First-principles data

| formula | case | functional | remark | defect level (+2/0) above EV of a-InGaZnO4 [eV] | (+2/0) charge transition level below the CBM of amorphous InGaZnO4 [eV] | defect level (+2/0) above EV of a-SiO2 [eV] | (+2/0) charge transition level below the CBM of amorphous SiO2 [eV] |
|---|---|---|---|---|---|---|---|
| O-vacancy defect near the interface of an amorphous SiO2 film on amorphous InGaZnO4 (model #2) | distance to interface 1 = 1.7 Å, in a-SiO2, Si coordination number 2 | HSE06 | one site in one model; includes a wider rearrangement of the stack; not converged with the cell's size; this method missed its lab check | 2.22 | 0.40 | 3.60 | 3.87 |